Computed values

We ran HSE06 on the Fe–S complex (Fe_Ga–S_N) in GaN (charge 0, spin 2, about Cs symmetry, nucleus: Ga with 4 N at 1.91 to 1.97 Å, 3.15 Å from the atom with the most spin, mean of 2 alike) and found that its quadrupole coupling eQVzz/h of ⁶⁹Ga is -10.2 MHz, its field-gradient asymmetry η is 0.84, its net spin on the atom (in its Voronoi cell) is 0.008 electrons, its net s spin on the atom (in its PAW sphere) is 0.003 electrons, its net p spin on the atom (in its PAW sphere) is 0.004 electrons and its net d spin on the atom (in its PAW sphere) is 0.003 electrons.

When Pt on Ga's site in beta-Ga2O3 (C2/m) (charge 0, spin 1/2, on the Ga site with 6 O at a mean 2.00 Å, about C1 symmetry, nucleus: Ga with 6 O at 1.89 to 2.11 Å, 3.1 Å from the atom with the most spin) is calculated with DD-PBE0 on HSE06 geometries, the quadrupole coupling eQVzz/h of ⁶⁹Ga is -11.6 MHz and the net spin on the atom (in its Voronoi cell) is 0.000 electrons.